Computed values

crystal  theory  length of the breaking N-Si bond in the transition state [Å]  magnitude of the imaginary vibrational wavenumber at the saddle point, slab kept rigid [cm-1]  net atomic Bader charges summed over the adsorbate in the transition state [e]  zero-point energy contribution to the forward activation barrier [eV]
bond-breaking step SiBrN(CH3)2* → N(CH3)2* + SiBr* on the Mo/Si-terminated (110) slab of tetragonal MoSi2  rev-vdW-DF2  2.66  145  -0.64  -0.07